DFT results

| formula | space group | functional | static dielectric constant κ |
|---|---|---|---|
| FrSrF3 | No. 221 | DFT-r2SCAN | 15 |